optB88-vdW//rev-vdW-DF2 predicts that Al(N(CH3)2)Cl2(ads) on RhAl(110) terminated by a mixed Al/Rh layer (remark: the same calculation in rev-vdW-DF2 missed its lab check on binding energies) has a free energy of adsorption with harmonic vibrational contributions at 200 °C and 10 Pa of -0.99 eV, a free energy of adsorption with harmonic vibrational contributions at 300 °C and 10 Pa of -0.71 eV and a free energy of adsorption with harmonic vibrational contributions at 400 °C and 10 Pa of -0.43 eV.
r²SCAN+rVV10//rev-vdW-DF2 predicts that SiCl2I2 adsorbed on Si-terminated hexagonal MoSi2(10-11) (remark: the same calculation in rev-vdW-DF2 missed its lab check on binding energies) has a free energy of adsorption with harmonic vibrational contributions at 200 °C and 10 Pa of 0.69 eV, a free energy of adsorption with harmonic vibrational contributions at 300 °C and 10 Pa of 0.96 eV and a free energy of adsorption with harmonic vibrational contributions at 400 °C and 10 Pa of 1.22 eV.
r²SCAN+rVV10//rev-vdW-DF2 gives CF4/Mo(110) (remark: the same calculation in rev-vdW-DF2 missed its lab check on binding energies) a free energy of adsorption with harmonic vibrational contributions at 200 °C and 10 Pa of 0.84 eV, a free energy of adsorption with harmonic vibrational contributions at 300 °C and 10 Pa of 1.04 eV and a free energy of adsorption with harmonic vibrational contributions at 400 °C and 10 Pa of 1.24 eV.
r²SCAN+rVV10//rev-vdW-DF2 predicts that MoO2Cl2(ads) on Mo3Si(110) with Si termination (remark: the same calculation in rev-vdW-DF2 missed its lab check on binding energies) has a free energy of adsorption with harmonic vibrational contributions at 200 °C and 10 Pa of -1.73 eV, a free energy of adsorption with harmonic vibrational contributions at 300 °C and 10 Pa of -1.44 eV and a free energy of adsorption with harmonic vibrational contributions at 400 °C and 10 Pa of -1.15 eV.
r²SCAN+rVV10//rev-vdW-DF2 gives SiClF3* on mixed Ru/Si-terminated RuSi(110) (CsCl structure) (remark: the same calculation in rev-vdW-DF2 missed its lab check on binding energies) a free energy of adsorption with harmonic vibrational contributions at 200 °C and 10 Pa of 0.82 eV, a free energy of adsorption with harmonic vibrational contributions at 300 °C and 10 Pa of 1.05 eV and a free energy of adsorption with harmonic vibrational contributions at 400 °C and 10 Pa of 1.27 eV.
optB88-vdW//rev-vdW-DF2 gives SiCl3CH2CHCH2 adsorbate on Ni-terminated δ-Ni2Si(100) (lattice axes b < a < c) (remark: the same calculation in rev-vdW-DF2 missed its lab check on binding energies) a free energy of adsorption with harmonic vibrational contributions at 200 °C and 10 Pa of -0.28 eV, a free energy of adsorption with harmonic vibrational contributions at 300 °C and 10 Pa of 0.02 eV and a free energy of adsorption with harmonic vibrational contributions at 400 °C and 10 Pa of 0.32 eV.
RPBE//rev-vdW-DF2 predicts that AlCl/Rh(211) (remark: the same calculation in rev-vdW-DF2 missed its lab check on binding energies) has a free energy of adsorption with harmonic vibrational contributions at 200 °C and 10 Pa of -2.32 eV, a free energy of adsorption with harmonic vibrational contributions at 300 °C and 10 Pa of -2.08 eV and a free energy of adsorption with harmonic vibrational contributions at 400 °C and 10 Pa of -1.85 eV.
r²SCAN+rVV10//rev-vdW-DF2 predicts that cyclo-[C(CH(CH3)2)CH2CH2C(CH3)CHCH] on Ru(10-15) (remark: the same calculation in rev-vdW-DF2 missed its lab check on binding energies) has a free energy of adsorption with harmonic vibrational contributions at 200 °C and 10 Pa of -2.37 eV, a free energy of adsorption with harmonic vibrational contributions at 300 °C and 10 Pa of -2.06 eV and a free energy of adsorption with harmonic vibrational contributions at 400 °C and 10 Pa of -1.75 eV.